Computed values

According to r2SCAN+rVV10, Na3Ba2USe6 (No. 12) has a mean Bader effective charge QB of Na of 0.86 e, a mean Bader effective charge QB of Ba of 1.42 e, a mean Bader effective charge QB of U of 2.04 e and a mean Bader effective charge QB of Se of -1.24 e.

At the r2SCAN level, PdPt3Ag2 (No. 164) shows a palladium site moment of 0.41 μ_B.

According to r2SCAN, La3Cu4Si4 (No. 71) has an interband contribution to ε2 at 0.5 eV of 25, an interband contribution to ε2 at 0.75 eV of 13, an interband contribution to ε2 at 1 eV of 15, an interband contribution to ε2 at 1.25 eV of 23, an interband contribution to ε2 at 1.5 eV of 22 and an interband contribution to ε2 at 2 eV of 19.

At the r2SCAN+rVV10 level, Sr3OTe2 (No. 15) shows a mean Bader effective charge QB of Sr of 1.50 e, a mean Bader effective charge QB of O of -1.51 e and a mean Bader effective charge QB of Te of -1.49 e.

At the r2SCAN+rVV10 level, Y2MgTe4 (C2/m) shows an elastic constant C46 of 3.4 GPa.

According to r2SCAN, Na4Ag (No. 88) has a mean Bader atomic volume of sodium of 17.3 Å3 and a mean Bader atomic volume of silver of 73.5 Å3.

At the r2SCAN+rVV10 level, CdH2Cl2 (No. 12) shows a formation energy of -0.85 eV atom⁻¹.

At the r2SCAN level, Ba3PuSb2O9 (No. 164) shows an absolute local spin moment on Pu including SOC of 3.69 μ_B.

According to r2SCAN, La4Ga2O9 (P21/c) has an elastic constant C46 of 1.3 GPa.

According to r2SCAN, CaZn5Al2 (No. 71) has a L* of 82, an a* value of -2, a b* of -4 and a C*ab of 5.

According to r2SCAN, Ti2MoAl2 (No. 12) has an unscreened free-carrier plasma energy ħω_p of 3.26 eV, a smallest principal Drude plasma energy ħω_p of 2.91 eV, a lowest plasmon energy of 18.01 eV, a solar absorptivity of the opaque material of 40 %, a daylight transmittance of a 10 nm film of 18 % and a hyperbolic window width of 0.00 eV.

At the r2SCAN level, Ca2Al (No. 62) shows a real part of the dielectric function at 633 nm of -5.3 and an imaginary part of the relative permittivity at 633 nm of 13.